Q: What does PBEsol give for MgPb3Sn2Te6 (P3m1)?
A: The bulk modulus B0 is 47 GPa.

Task: estimate the HSE06 result for LaAu2Cu2 (I4/mmm).
Answer: bulk modulus B0 89 GPa

Task: estimate the BEEF-vdW result for Ta2CSeTe (P3m1).
Answer: bulk modulus B0 46 GPa

Q: What does PET-OMAD-S (machine-learned potential) give for Pd5Ag4 (C2/m)?
A: The bulk modulus B0 is 149 GPa.

Task: estimate the SevenNet-l3i5 (machine-learned potential) result for Ir3Cd7 (Im-3m).
Answer: bulk modulus B0 81 GPa

Q: What does r²SCAN give for Y2ReRu2 (Immm)?
A: The bulk modulus B0 is 149 GPa.

Q: What does MACE-MPA-0 (machine-learned potential) give for V2Fe3Co (P63/mmc)?
A: The bulk modulus B0 is 137 GPa.

Task: estimate the PET-OMAD-S (machine-learned potential) result for PtSTe (F-43m).
Answer: bulk modulus B0 57 GPa

Task: estimate the SOGGA result for Hg5ZnS2Te4 (P3m1).
Answer: bulk modulus B0 49 GPa

Q: What does SevenNet-0 (machine-learned potential) give for TiWCoCu (Pm) (remark: doubtful: it relaxed to a cell whose proportions differ from the given one's by over 8%)?
A: The bulk modulus B0 is 226 GPa.

Q: What does PET-OMAD-S (machine-learned potential) give for BaRu2BiP (I4mm)?
A: The bulk modulus B0 is 66 GPa.

Task: estimate the MACE-MPA-0 (machine-learned potential) result for Ba2Lu2O5 (C2/m).
Answer: bulk modulus B0 53 GPa